With hybrid DFT (HSE06), we obtain for a nanosheet of Se6Sn2Ti (+1.5% uniaxial strain along a shortest lattice vector) a VBM depth below vacuum of 6.23 eV. With DFT-PBEsol, we obtain for a nanosheet of ReS2Se2Ta a VBM depth below vacuum of 5.46 eV. Calculations on a nanosheet of BiInSb4Te9 (-0.8% biaxial strain in its plane) with DFT-PBEsol (remark: doubtful) yield a VBM depth below vacuum of 4.95 eV. Calculations on a nanosheet of SSeTi (on the lattice of HfSSe) with hybrid DFT (HSE06) (remark: doubtful) yield a VBM depth below vacuum of 5.89 eV. Calculations on a nanosheet of BiSbSe3 with HSE06@PBE (remark: doubtful) yield a VBM depth below vacuum of 6.05 eV. Calculations on a nanosheet of S4SnZr (on the lattice of ZrSnSe4) with DFT-PBEsol yield a VBM depth below vacuum of 6.69 eV. With DFT (r2SCAN), we obtain for a nanosheet of HfSe2 (hafnium diselenide) a VBM depth below vacuum of 5.94 eV. With DFT (r2SCAN), we obtain for a nanosheet of PdS2 (palladium disulfide) a VBM depth below vacuum of 5.71 eV. Calculations on a nanosheet of HfS4Zr (+0.75% biaxial strain in its plane) with DFT-PBEsol yield a VBM depth below vacuum of 6.43 eV. With DFT-PBE, we obtain for a sheet of MoSe2 (on the lattice of MoS2) a VBM depth below vacuum of 5.14 eV. Calculations on a sheet of Sc2PCl2I (+3% biaxial strain in its plane) with DFT-PBE yield a VBM depth below vacuum of 4.87 eV. With PBE0@PBE, we obtain for a nanosheet of Pb2SSe (remark: doubtful) a VBM depth below vacuum of 4.90 eV. Calculations on a nanosheet of BiBr6In (+1.2% biaxial strain in its plane) with DFT-PBE yield a VBM depth below vacuum of 7.12 eV. With DFT-PBEsol, we obtain for a nanosheet of GaSb3SeTe5 (remark: doubtful) a VBM depth below vacuum of 4.89 eV. Calculations on a nanosheet of GaInS2 with DFT (r2SCAN) (remark: doubtful) yield a VBM depth below vacuum of 6.77 eV. With DFT-PBE, we obtain for a nanosheet of PtS2Se4Sn2 (+0.8% biaxial strain in its plane) a VBM depth below vacuum of 6.01 eV. Calculations on a nanosheet of AsPbSe with HSE06@PBE yield a VBM depth below vacuum of 6.11 eV. Calculations on a nanosheet of GeSe (germanium selenide) with rVV10 yield a VBM depth below vacuum of 4.78 eV. With DFT-PBE, we obtain for a nanosheet of HfSe4Zr (-1.5% uniaxial strain along a shortest lattice vector) a VBM depth below vacuum of 5.47 eV. Calculations on a sheet of Sn3ZnO4 (+4.5% biaxial strain in its plane) with DFT-PBEsol (remark: doubtful) yield a VBM depth below vacuum of 5.13 eV. With SCAN, we obtain for a nanosheet of CdSSeSn (remark: doubtful) a VBM depth below vacuum of 4.28 eV. Calculations on a nanosheet of Ga2Sb4Se6Te3 with DFT-PBE (remark: doubtful) yield a VBM depth below vacuum of 4.77 eV. Calculations on a nanosheet of Mo2STe3 with DFT (LDA) (remark: doubtful) yield a VBM depth below vacuum of 4.90 eV. Calculations on a nanosheet of Ga5InSeTe5 (+0.75% biaxial strain in its plane) with DFT (r2SCAN) (remark: doubtful) yield a VBM depth below vacuum of 5.57 eV.